Calculations on Al2YLaO6 in R32, no. 155 with revPBE yield an electron effective mass of 1.35 mₑ.
Calculations on Sn3ZnO4 in Pmm2 with SevenNet-l3i5+D3(BJ) (machine-learned potential) yield an incompressibility of 31 GPa.
Calculations on the (001) surface of fcc Yb in Fm-3m (21.5 Å film) with r2SCAN yield a surface energy σ of 0.5 J m⁻².
With PBEsol, we obtain for NiMnAs2O6 in R3m, no. 160 an incompressibility of 106 GPa.